Calculated properties

Q: What does HSE06 give for a pair made of a scandium-on-zirconium substitution and a chlorine-on-oxygen substitution in monoclinic zirconia (in its lowest form at each charge) (remark: not checked against measurements)?
A: The formation energy change ΔE<sub>form</sub> of the defect in charge state 0 for a -1.5% hydrostatic change in cell volume is 87 meV, the formation energy change ΔE<sub>form</sub> of the defect in charge state 0 for a +1.5% hydrostatic change in cell volume is -143 meV, the formation enthalpy change of the defect in charge state 0 with +2% equibiaxial strain in the (001) plane is -368 meV, the formation energy relative to the unstrained crystal at -1% strain under [100] uniaxial stress, defect charge 0 is 20 meV and the formation energy relative to the unstrained crystal at +1% strain under [100] uniaxial stress, defect charge 0 is -30 meV.

Task: estimate the PBEsol with a finer k-mesh on r2SCAN+rVV10 geometries result for a shorted capacitor of polar (Pca21) Hf0.5Zr0.5O2 (001) between Si-ended CoSi2(001) electrodes (8 cation planes thick, ordered alloy, fluorite-type CoSi2 strained to fit the film, abrupt single-domain model, polarization counted from cubic fluorite, with 1 O removed for each outermost cation at its top interface, at the bottom electrode) (remark: the same calculation in r2SCAN+rVV10 missed its lab check; the electrode is strained by up to 5.1%; electrons in the film probably pin an interface's barrier; includes any change in the interface's bonding).
Answer: Δφ<sub>Bn</sub> on switching P from pointing toward the electrode to pointing away from it -0.34 eV

Q: What does r2SCAN ΔSCF on r2SCAN+rVV10 geometries give for an I atom (in H2ISi; bonded to Si) of reacted SiH2I2 (split into FH2ISi (with F from the slab, with no bond to the surface) and I (on Zn)) on fluorinated ZnO(10-10) surface of wurtzite, 11.9 F per nm² (coverage 0.75 per nm²) (remark: not checked against measurements; the surface is metastable, as it has a lower form; other products may be lower)?
A: The ΔBE(I 3d5/2) vs. I bonded to Si in SiH<sub>2</sub>I<sub>2</sub>(g) is -0.33 eV, the ΔBE_initial(I 3d5/2) vs. I bonded to Si in SiH<sub>2</sub>I<sub>2</sub>(g) is 0.35 eV and the final-state relaxation contribution to the I 3d5/2 chemical shift from iodine bonded to silicon in the free SiH<sub>2</sub>I<sub>2</sub> molecule is -0.68 eV.

Task: estimate the RPBE on r2SCAN geometries result for vacancy-assisted iron migration in dititanium nitride (Ti<sub>2</sub>N) (P4<sub>2</sub>/mnm, #136) (on Ti's site, paired with a vacancy of Ti).
Answer: transition-state iron magnetic moment 1.76 μ_B

Task: estimate the harmonic transition-state theory on RPBE//rev-vdW-DF2 result for the reaction Si3H8* → SiH3SiHSiH3* + H* on Ni-terminated δ-Ni2Si(100) (axes b < a < c) precovered with 5.7 CO per nm² (1.05 nm² cell) (remark: the layer rearranges into a higher form than its reference, and a lower one may exist; an adsorbate has partly split).
Answer: log10 of the reverse rate coefficient in s⁻¹ per surface site at 300 °C, for unit coverages of the reacting species 9.2

Task: estimate the LAK on r2SCAN geometries result for an In atom (bonded to 6 O; to 5 O without the defect; 3.65 Å from the defect) at interstitial H (charge +1; as a hydroxyl; nearest metals Ga at 2.3 Å, Ga at 2.5 Å, In at 2.7 Å, In at 2.8 Å and Ga at 3.3 Å) in amorphous In-Ga oxide (In:Ga = 1:1) (remark: such values missed their lab check, which had only other elements; a learned potential made the glass; includes a lasting rearrangement of the glass).
Answer: quadrupole coupling constant C_Q of ¹¹⁵In -289 MHz

Task: estimate the r²SCAN result for Cd substituting for Al at the Σ9 (221)[1-10] symmetric tilt grain boundary in fcc Al (one Cd atom per 0.48 nm² of boundary, pulled along its normal at 0 K with the lateral lattice held, 80-site bicrystal 5.6 Å across at its narrowest with boundaries 14 Å apart, strain counted from the clean bicrystal's length, tension positive) (remark: not fully relaxed).
Answer: normal stress under 21% tensile strain 6.1 GPa

Q: What does PBE0-D3(BJ)//ωB97X-D3(BJ) give for the gas-phase dissociation MnCp(CO)(PF3) → MnCp(PF3) + CO (remark: not checked against measurements; a ground state's spin is unsure)?
A: The dissociation energy at 0 K is 1.23 eV.

Task: estimate the HSE06 result for a bismuth-on-indium substitution in cubic indium oxide (charge +1, spin 1/2, on the In site with 6 O at a mean 2.19 Å, about C2 symmetry, nucleus: In with 6 O at 2.15 to 2.20 Å, 3.89 Å from the atom with the most spin, mean of 2 alike) (remark: the isotropic part lacks core polarization).
Answer: isotropic part of the ¹¹⁵In hyperfine interaction 16.6 MHz and axial hyperfine parameter b for indium-115 (with A∥ = a + 2b) 1.28 MHz

Task: estimate the ωB97X-D3(BJ) result for the gas-phase protolysis Pt(CH3)3Cp + HCOOH → Pt(HCOO)(CH3)3 + CpH.
Answer: new Pt–O bond length in the first product 2.23 Å, Mayer bond order of the new Pt-O bond in the first product 0.62, Hirshfeld charge q(Pt) in the first product 0.57 e, length of the newly formed H–C bond in the second product 1.11 Å and Mayer bond index for the H-C bond formed in the second product 0.92

Q: What does PBE0-D3(BJ)/SMD//B3LYP-D4 give for the aqueous cleavage of the Si-H bond of Si(OSiH3)2(SiH3)-H (a cluster model of silicon's native oxide) by F⁻ with NH4⁺ (3 further explicit waters, etchant at 1 mol/L, its parts already together, associative path) (remark: this method missed its lab check)?
A: The Gibbs free energy of association of the separated reactants into the reactant complex at 25 °C is 26.7 kJ mol⁻¹, the Gibbs free energy of the first transition state (Si-F bond formation) relative to the separated reactants at 25 °C is 44.5 kJ mol⁻¹, the free energy of the adduct intermediate relative to the isolated reactants at 25 °C is 29.8 kJ mol⁻¹, the Gibbs energy of the second transition state relative to the separated reactants (Si-N forms, Si-H breaks and H transfer, 25 °C) is 58.0 kJ/mol and the relative free energy of the product complex (PC) at 25 °C, with the sum of the isolated reactants set to zero is -50.9 kJ mol⁻¹.

Task: estimate the HISS result for a pair made of a nitrogen interstitial defect and substitutional germanium in silicon (Si) (net spin 0 μB at charge +1 and 1 μB at charge 0) (remark: other motions may carry the capture; such barriers missed their lab check, and real ones can be far lower).
Answer: Marcus barrier for electron capture in charge state +1 0.54 eV and nonradiative hole capture barrier in the Marcus approximation, charge state 0 before capture 0.45 eV

Q: What does optB86b-vdW on r2SCAN geometries give for vacancy-assisted potassium migration in ruthenium monosilicide (RuSi) (Pm-3m, #221) (on Si's site, paired with a vacancy of Si) (remark: not checked against measurements; activation energies built on it missed their lab check)?
A: The migration energy for three-dimensional diffusion is 1.50 eV and the peak energy of the highest impurity–vacancy exchange step, measured from the most strongly bound impurity–vacancy pair is 1.32 eV.

Task: estimate the LAK with a full core hole on r2SCAN geometries result for an O atom (of a hydroxyl; neighbours In at 2.13 Å (which has 6 O), In at 2.29 Å (5 O), In at 2.36 Å (6 O); H at 0.968 Å; 0.97 Å from the defect) at interstitial H (charge +1; as a hydroxyl; nearest metals In at 2.5 Å, In at 2.6 Å, In at 2.7 Å, In at 2.8 Å and In at 3.2 Å) in a-In-Zn-O (cation ratio In:Zn = 5:1) (1 eV broadening, energy scale calibrated to ZnO's measured peak) (remark: such values missed their lab check; a learned potential made the glass).
Answer: X-ray absorption onset E<sub>onset</sub> at the O K edge (0.25 Mb criterion) 533.09 eV, intensity-weighted mean energy of the O K-edge absorption (528–548 eV) 539.46 eV, X-ray absorption peak energy E<sub>p</sub> (O K edge, 1st of 2 peaks) 535.2 eV and energy of the 2nd of 2 maxima in the oxygen K-edge X-ray absorption spectrum 541.5 eV

Q: What does r2SCAN with a full core hole give for an O atom (neighbours Ga at 1.90 Å (which has 4 O), Zn at 1.97 Å (4 O), Zn at 2.02 Å (4 O), Zn at 2.09 Å (4 O); 1.88 Å from the defect) at an O vacancy (charge +2; the missing O was bonded to 1 Ga and 2 Zn; nearest metals Zn at 1.8 Å, Ga at 2.4 Å, Zn at 2.5 Å, Zn at 2.7 Å and Ga at 2.8 Å) in In-Ga-Zn oxide (amorphous, 1:3:6 metal atomic ratio) (1 eV broadening, energy scale calibrated to ZnO's measured peak) (remark: such values missed their lab check; a learned potential made the glass; includes a lasting rearrangement of the glass)?
A: The X-ray absorption onset E<sub>onset</sub> at the O K edge (0.25 Mb criterion) is 532.63 eV, the intensity-weighted mean energy of the O K-edge absorption (528–548 eV) is 538.47 eV, the X-ray absorption peak energy E<sub>p</sub> (O K edge, 1st of 2 peaks) is 533.9 eV and the energy of the 2nd of 2 maxima in the oxygen K-edge X-ray absorption spectrum is 539.6 eV.

Task: estimate the r2SCAN ΔSCF result for an O atom (neighbours Ga at 1.83 Å (which has 4 O), In at 2.14 Å (7 O), In at 2.33 Å (5 O); H at 2.24 Å; 2.24 Å from the defect) at an O vacancy holding one H (charge -1; as H on metal; the missing O was bonded to 2 In and 1 Ga; nearest metals Ga at 1.6 Å, In at 1.9 Å, In at 2.4 Å, In at 3.1 Å and Ga at 3.1 Å) in amorphous In-Ga oxide (In:Ga = 2:1) (remark: not checked against measurements; a learned potential made the glass; metals trap two of the electrons, and in HSE06 such forms are almost never as stable as charge +1; without the cell's charged background, about 0.2 eV higher per unit of positive charge).
Answer: ΔBE(O 1s) relative to the O mean in the defect-free film -0.18 eV

Task: estimate the CCSD(T)//ωB97X-D3(BJ) result for the gas-phase dissociation ZnCpCl → ZnCl + Cp (remark: not checked against measurements).
Answer: dissociation energy at 0 K 3.24 eV

Q: What does GGA-PBEsol give for bulk diffusion of Nb in fcc Rh (remark: the same calculation in r2SCAN missed its lab check)?
A: The relative energy of substitutional Nb, referenced to the most stable Nb state there is 0.00 eV and the energy difference between the substitutional Nb–vacancy pair on Rh sites and the most stable state of Nb there is 1.94 eV.

Q: What does r²SCAN give for a Zn atom (bonded to 4 O; 3.21 Å from the defect) at an O vacancy holding two H (charge 0; as two H on metals; the missing O was bonded to 2 In and 2 Zn; nearest metals Zn at 2.1 Å, Zn at 2.1 Å, In at 2.2 Å, In at 2.8 Å and Zn at 3.2 Å) in a-In-Zn-O (cation ratio In:Zn = 1:5) (remark: such values missed their lab check; a learned potential made the glass)?
A: The QCC C_Q for Zn-67 is 16.9 MHz and the quadrupolar asymmetry is 0.72.

Task: estimate the r2SCAN-D4/SMD//B3LYP-D4 result for the solution-phase oxidation by HO<sub>2</sub>⁻ of the Si–Si linkage in Si(OH)<sub>3</sub>–SiH(SiH<sub>3</sub>)<sub>2</sub> (a cluster mimicking silicon, with water as solvent) (3 further explicit waters, etchant at 1 mol/L, multistep oxidation) (remark: this method missed its lab check).
Answer: effective activation Gibbs energy at 25 °C (maximum rise above the lowest preceding minimum, reactants included) 36.2 kJ mol⁻¹ and common logarithm of the transition-state theory (TST) rate per bond per second in 1 molar etchant at 25 °C 6.4

Task: estimate the HSE06 on r2SCAN geometries result for an O atom (bonded to 2 In and 1 Ga; 3.36 Å from the defect) at an O vacancy (charge 0; the missing O was bonded to 3 In and 1 Zn; nearest metals Zn at 1.7 Å, In at 2.0 Å, In at 2.2 Å, In at 2.8 Å and Zn at 3.0 Å) in In-Ga-Zn oxide (amorphous, 5:1:3 metal atomic ratio) (remark: such values missed their lab check; a learned potential made the glass; it may ionize in a larger cell).
Answer: C_Q (e²qQ/h) of ¹⁷O 6.23 MHz

Task: estimate the transition-state theory with Eckart tunneling on ωB97M-V//ωB97X-D3(BJ) result for RuOF<sub>4</sub> + N<sub>2</sub>H<sub>4</sub> → Ru(NH<sub>2</sub>NH)(OH)F<sub>4</sub> (addition, gas phase) (remark: not checked against measurements; needs a change of spin, so may be far slower; another path, which needs no crossing of spins, may set the rate; overstated, as the saddle lies below the reactants; may be far slower at low pressure).
Answer: log10 of the triplet-channel high-pressure limiting rate coefficient in cm³ molecule⁻¹ s⁻¹ at 100 °C -12.2, log10 of the triplet-channel high-pressure limiting rate coefficient in cm³ molecule⁻¹ s⁻¹ at 200 °C -12.2, log10 of the triplet-channel high-pressure limiting rate coefficient in cm³ molecule⁻¹ s⁻¹ at 300 °C -12.2 and log10 of the triplet-channel high-pressure limiting rate coefficient in cm³ molecule⁻¹ s⁻¹ at 400 °C -12.1

Q: What does RPBE give for an O vacancy near the interface of HfO2/SiO2 on Si0.75Ge0.25(001) strained to Si (0.3 Å into the Si0.75Ge0.25 from interface 1, the upper (001) face of Si0.75Ge0.25 against SiO2, total charge 0, reaction: Si-Si + H2S → Si-SH + H-Si) (remark: one path at one site in one model; an end point may not be fully relaxed; more than one step, with one saddle converged; not checked against measurements)?
A: The forward activation energy is 1.64 eV.

Q: What does transition-state theory with Eckart tunneling on ωB97M-V//ωB97X-D3(BJ) give for the gas-phase protolysis Ni(CH2CHCH2)Cp + PH3 → Ni(PH2)Cp + CH3CHCH2 (remark: this method missed its lab check on rates; needs a change of spin, so may be far slower)?
A: The common logarithm of the limiting high-pressure reaction probability per collision via the singlet route at 100 °C is -15.6, the common logarithm of the limiting high-pressure reaction probability per collision via the singlet route at 200 °C is -13.3, the common logarithm of the limiting high-pressure reaction probability per collision via the singlet route at 300 °C is -11.8 and the common logarithm of the limiting high-pressure reaction probability per collision via the singlet route at 400 °C is -10.7.

Task: estimate the ωB97M(2) with measured sublimation enthalpies and rev-vdW-DF2's formation energy of the solid result for the reaction Co(tmeda)Cl2(g) + 3 Al(C2H5)3(g) → CoAl(s) + 2 AlCl(g) + 11 C2H4(g) + 2 HCN(g) + 15/2 H2(g) (tmeda: tetramethylethylenediamine) (remark: the same calculation in ωB97M-V missed its lab check).
Answer: ΔH_298K for the reaction 12.83 eV

Task: estimate the ωB97M-V/SMD//B3LYP-D4 result for the reaction in water of the H<sub>2</sub>F<sub>3</sub>⁻ anion with the silicon nitride model compound Si(NH<sub>2</sub>)<sub>2</sub>(OH)-NH<sub>2</sub> to break the Si–N bond (3 further explicit waters, etchant at 1 mol/L, associative path) (remark: this method missed its lab check).
Answer: Gibbs free energy of association of the separated reactants into the reactant complex at 25 °C -2.2 kJ mol⁻¹, Gibbs free energy of the first transition state (Si-F bond formation) relative to the separated reactants at 25 °C 11.0 kJ mol⁻¹, relative Gibbs energy of intermediate 1 (adduct, 25 °C, separated reactants = 0) -46.0 kJ mol⁻¹, Gibbs energy ΔG of the 2nd intermediate (addition complex) relative to the infinitely separated reactants at 25 °C -44.7 kJ mol⁻¹, G<sub>rel</sub>(TS2) at 25 °C (Si–N bond rupture, isolated reactants = 0) -29.5 kJ mol⁻¹ and relative free energy of the product complex (PC) at 25 °C, with the sum of the isolated reactants set to zero -99.7 kJ mol⁻¹

Q: What does r2SCAN+rVV10//rev-vdW-DF2 give for adsorbed cyclo[CH<sub>2</sub>CH<sub>2</sub>CH<sub>2</sub>CH<sub>2</sub>CH<sub>2</sub>] on η2-phase CuAl(001) with Al/Cu termination (lattice axes ordered b < c < a) (remark: the same calculation in rev-vdW-DF2 missed its lab check)?
A: The adsorption energy E<sub>ads</sub> (negative = bound) is -0.43 eV and the formation energy ΔE<sub>f</sub> with respect to gaseous CH<sub>4</sub> and H<sub>2</sub> is 3.50 eV.

Q: What does LAK on r2SCAN geometries give for an In atom (with a share of the trapped electrons; neighbours O at 2.09, 2.17 and 2.23 Å; nearest metal Zn at 2.62 Å; 2.74 Å from the defect) at interstitial H (charge -1; as a hydroxyl; nearest metals Zn at 2.3 Å, Zn at 2.5 Å, Zn at 2.7 Å, In at 2.7 Å and In at 2.7 Å) in a-In-Zn-O (cation ratio In:Zn = 1:3) (remark: such values missed their lab check, which had only other elements; a learned potential made the glass; it may ionize in a larger cell; metals trap two of the electrons, and in HSE06 such forms are almost never as stable as charge +1)?
A: The quadrupole coupling constant C_Q of ¹¹⁵In is -278 MHz and the quadrupolar asymmetry is 0.71.

Task: estimate the DD-PBE0 on HSE06 geometries result for a pair made of a hydrogen interstitial defect and a hydrogen interstitial defect in rutile titanium dioxide (P4<sub>2</sub>/mnm, #136) (charge 0, spin 1, about C1 symmetry, nucleus: Ti with 6 O at 1.99 to 2.04 Å, 7.49 Å from the atom with the most spin) (remark: hardly checked against measurements for such a metal; the orbital term is left out, and may be large).
Answer: A<sub>dip</sub>(⁴⁷Ti) (A∥ = A<sub>iso</sub> + 2A_dip) 5.20 MHz

Task: estimate the r2SCAN+rVV10//rev-vdW-DF2 result for the reaction HfCp2* + H* → Hf(Cp)* + CpH* on Si-terminated HfSi(210) (axes b < c < a) (remark: this method puts whole depositions too far uphill).
Answer: ΔE<sub>r</sub> (each adsorbed species calculated separately) 0.50 eV

Task: estimate the r²SCAN result for the H-O interstitial pair in molybdenum (Mo) (Im-3m, #229) (108-site supercell, 3.17 Å apart, sharing 1 host neighbour, H beside 4 Mo, O beside 5 Mo) (remark: not checked against measurements).
Answer: pair binding energy (positive when binding is favorable) 0.067 eV

Task: estimate the rev-vdW-DF2//r2SCAN+rVV10 result for aniline adsorbed on β-Si3N4(0001) with 6.0 Cl and 6.0 NH per nm² (coverage 0.67 per nm², intact) (remark: not checked against measurements).
Answer: adsorption energy (negative if bound) -0.37 eV